Simulation summary

PBEsol predicts that orthorhombic Al$_{3}$CuPt$_{4}$ (space group #69) (remark: doubtful: it relaxed to a cell whose proportions differ from the given one's by over 8%) has a bulk modulus of 212 GPa. HSE06 gives the neutral Zn$_{Bi}$ defect (4-fold site) in tetragonal Bi$_{4}$ZnMgCa$_{2}$ (space group #119) (cell size N$_{atoms}$ = 32) (remark: doubtful) a density of states within about 0.4 eV of the Fermi level of 0.207 states/eV per atom. PET-MAD-S 1.6 (machine-learned potential) gives K4AsP3H4 (space group P1) a shear modulus (Hill average) of 4.94 GPa, a Young's modulus (Hill average) of 13.01 GPa, a highest zone-centre vibration of the computed cell of 2123 cm⁻¹, an energy of mixing from KPH and KAsH in the P1 structure of 5.213 meV/atom, a Poisson's ratio (Hill average) of 0.318 and a longitudinal speed of sound in a polycrystal of 3.265 km/s. HSE06 predicts that H substituting for O in rhombohedral LaGaO3 (space group R-3c) (1 in 18) has a computed gap between filled and empty levels of 0.000 eV. r2SCAN predicts that the Co$_{Ni}$ defect in trigonal Ni$_{2}$Rh$_{7}$ (space group #162) (1 in every 6 substituted) has a substitution energy of -0.05 eV. HSE06 predicts that orthorhombic SnNi$_{5}$ (space group #65) has a computed band gap of 0.00 eV. HSE06 predicts that the (111) surface of Zr6In2N (space group Fm-3m) (20.6 Å film) has a computed band gap of 0.00 eV. r²SCAN+D3(BJ)-ATM predicts that a (10$\bar{1}$1)-oriented trigonal Hf$_{2}$CN$_{4}$ surface (space group #164) (5.7 Å thick film) has an ionization potential of 5.81 eV.